Computed values

At the SCAN level, Ni₂Ti₂As₃F₃ in R3 (remark: doubtful: it includes the strain energy of another functional's geometry) shows an enthalpy of formation of -1.30 eV per atom.
According to GGA-PBEsol, Sb₂Sn₂O₇ in Fd3̄m has an enthalpy of formation of -1.43 eV per atom.
At the SevenNet-0 (machine-learned potential) level, AuAg7InSn in Pm shows an enthalpy of formation of 0.02 eV per atom.
At the GGA-PBE level, PbSnS₂ (lead tin sulfide) in Fd3̄m (remark: doubtful: it includes the strain energy of another functional's geometry) shows an enthalpy of formation of -0.47 eV per atom.